{"compound": "dissociative electron attachment to gas-phase SeOF₃ yielding F⁻ and SeOF₂", "method": "B2GP-PLYP-D3(BJ)//ωB97X-D3(BJ)", "remark": "not checked against measurements", "thermochemical threshold at 0 K [eV]": -2.62}